DFT results

rock-salt MnN in Fm-3m by r2SCAN → ρ 6.23 g/cm3, energy relative to the most stable decomposition products -97 meV atom⁻¹, cohesive energy 4.60 eV atom⁻¹, DOS(E_F) 0.30 per eV per atom
CsBiS2 in R-3m, rhombohedral by r2SCAN+rVV10 → ρ 5.60 g/cm3, energy relative to the most stable decomposition products -27 meV atom⁻¹, cohesive energy 3.30 eV atom⁻¹
Cs2KGaF6 in Fm-3m by r2SCAN → ρ 4.49 g/cm3, energy relative to the most stable decomposition products -38 meV atom⁻¹, cohesive energy 4.12 eV atom⁻¹
BaCo2Ga9 in P6/mmm by r2SCAN → ρ 6.98 g/cm3, energy relative to the most stable decomposition products -9 meV atom⁻¹, cohesive energy 3.42 eV atom⁻¹, DOS(E_F) 0.14 per eV per atom
SrTa2O6 in P-31m, trigonal, spin polarisation off by r2SCAN → ρ 6.98 g/cm3, cohesive energy 7.12 eV atom⁻¹
ZrBi in Cmcm, orthorhombic by r2SCAN+rVV10 → ρ 9.96 g/cm3, energy relative to the most stable decomposition products -50 meV atom⁻¹, cohesive energy 4.77 eV atom⁻¹, DOS(E_F) 0.60 per eV per atom
K2BaHgBi2 in Pmc2_1, orthorhombic by r2SCAN+rVV10 → ρ 6.26 g/cm3, energy relative to the most stable decomposition products -4 meV atom⁻¹, cohesive energy 2.33 eV atom⁻¹, DOS(E_F) 0.01 per eV per atom
Cu2ZrCl6 in P-3, trigonal by r2SCAN+D4 → ρ 3.46 g/cm3, energy relative to the most stable decomposition products 20 meV atom⁻¹
InSnTeI in Pmn2_1, orthorhombic by vdW-DF3-opt2 → ρ 5.98 g/cm3, energy relative to the most stable decomposition products 19 meV atom⁻¹
RbRhP in P4/nmm, tetragonal by optB86b-vdW → ρ 4.32 g/cm3, energy relative to the most stable decomposition products 0 meV atom⁻¹, DOS(E_F) 0.55 per eV per atom
Sc2Mo3Si4 in Pnma, orthorhombic by r2SCAN → ρ 5.82 g/cm3, energy relative to the most stable decomposition products -74 meV atom⁻¹, cohesive energy 5.59 eV atom⁻¹, DOS(E_F) 0.26 per eV per atom
HfTa15O35 in Amm2, orthorhombic by r2SCAN → ρ 8.77 g/cm3, energy relative to the most stable decomposition products 79 meV atom⁻¹, cohesive energy 7.36 eV atom⁻¹, DOS(E_F) 0.12 per eV per atom
LaIrGe in P-6m2, hexagonal by PBE → ρ 9.84 g/cm3, energy relative to the most stable decomposition products 56 meV atom⁻¹, cohesive energy 5.88 eV atom⁻¹, DOS(E_F) 1.11 per eV per atom
LaNiGe3 in I4mm, tetragonal by r2SCAN → ρ 7.34 g/cm3, energy relative to the most stable decomposition products 12 meV atom⁻¹, cohesive energy 4.68 eV atom⁻¹, DOS(E_F) 0.22 per eV per atom
RbNbOBr4 in C2, monoclinic by r2SCAN+rVV10 → ρ 4.33 g/cm3, energy relative to the most stable decomposition products 2 meV atom⁻¹, cohesive energy 4.03 eV atom⁻¹
BeAl2Si2 in I-42d, tetragonal by PBE → ρ 2.12 g/cm3, energy relative to the most stable decomposition products 215 meV atom⁻¹, cohesive energy 3.73 eV atom⁻¹, DOS(E_F) 0.14 per eV per atom